DFT results

Within PBEsol, the V_Fe^{×} defect in Fe4Ni5Al10 (I4/m, tetragonal) is found to have a vacancy-induced change in total magnetic moment of 0.00 μB. Within r2SCAN, the V_Se^{×} defect in NaCa3GeSe3 (I-43m, cubic) is found to have a vacancy-induced change in total magnetic moment of 0.00 μB. Within r2SCAN+U, the V_O^{×} defect in K6Fe6SnSi17O48 (P1, triclinic) is found to have a vacancy-induced change in total magnetic moment of 0.00 μB. The V_O^{×} defect in Ca2FeGaO6 (P21/c, monoclinic) was studied in r2SCAN+rVV10, where its vacancy-induced change in total magnetic moment equals 0.00 μB. Within r2SCAN+rVV10, a neutral Se vacancy in LiAcMo6Se6S2 (P1) is found to have a vacancy-induced change in total magnetic moment of 0.00 μB. A neutral Se vacancy in PdSe (P42/m) was studied in r2SCAN, where its vacancy-induced change in total magnetic moment equals 0.00 μB. Within r2SCAN, the V_O^{×} defect in K4IrO5 (I4, tetragonal) is found to have a vacancy-induced change in total magnetic moment of 0.00 μB. Within r2SCAN, the V_Mg^{×} defect in MgPt2 (Fd-3m, cubic) is found to have a vacancy-induced change in total magnetic moment of 0.00 μB. A neutral Cd vacancy in Cd3Zn7Cl16 (P21/m) was studied in r2SCAN+rVV10, where its vacancy-induced change in total magnetic moment equals 0.00 μB. Within r2SCAN, the V_O^{×} defect in Cu2Nb3O10 (P21/c, monoclinic) is found to have a vacancy-induced change in total magnetic moment of -4 μB. Within r2SCAN, the V_N^{×} defect in Th2ZrN4 (Pbam, orthorhombic) is found to have a vacancy-induced change in total magnetic moment of 0.00 μB. Within r2SCAN, the V_O^{×} defect in MnTa3O6 (P6322, hexagonal) is found to have a vacancy-induced change in total magnetic moment of -1.15 μB. The V_S^{×} defect in Ba8As2S5 (I4/mmm, tetragonal) was studied in r2SCAN+rVV10, where its vacancy-induced change in total magnetic moment equals 0.00 μB. Within r2SCAN, the V_In^{×} defect in Zr3Pt3In2Sb (Imm2, orthorhombic) is found to have a vacancy-induced change in total magnetic moment of 0.00 μB. Within r2SCAN, the V_Pt^{×} defect in Pt8Sn (I4/mmm, tetragonal) is found to have a vacancy-induced change in total magnetic moment of 0.00 μB. The V_Si^{×} defect in ordered Ge0.125Si0.875 (P63mc, hexagonal) was studied in r2SCAN, where its vacancy-induced change in total magnetic moment equals 0.00 μB. The V_O^{×} defect in BiGa(BO3)2 (R-3c, rhombohedral) was studied in r2SCAN, where its vacancy-induced change in total magnetic moment equals 0.00 μB. The V_N^{×} defect in TaWN2 (P-6m2, hexagonal) was studied in r2SCAN, where its vacancy-induced change in total magnetic moment equals 0.00 μB. The V_O^{×} defect in ordered Ba0.5Sr1.5MnTiO6 (P63/mmc, hexagonal) was studied in r2SCAN, where its vacancy-induced change in total magnetic moment equals 0.00 μB. Within r2SCAN, the v_N^{×} defect in VRe5N3 (P63mc, hexagonal) is found to have a vacancy-induced change in total magnetic moment of 0.00 μB. Within r2SCAN, the V_B^{×} defect in hexagonal Mg3BN3 is found to have a vacancy-induced change in total magnetic moment of 1 μB. The V_O^{×} defect in Al2HfO5 (Cmcm, orthorhombic) was studied in HSE06, where its vacancy-induced change in total magnetic moment equals 0.00 μB. Within r2SCAN, the V_N^{×} defect in Ti3GeN (Cmcm, orthorhombic) is found to have a vacancy-induced change in total magnetic moment of 0.00 μB. A neutral Se vacancy in K3Sc3PoSe5 (P21/m) was studied in r2SCAN, where its vacancy-induced change in total magnetic moment equals 1.01 μB.